formula, symmetry, system, method, bulk modulus [GPa]
TlCaCl3, Pm-3m, on the lattice of CsCaCl3, GGA-PBE, 21
Fe5Co3B4, Cm, -, MACE-MPA-0 (machine-learned potential), 239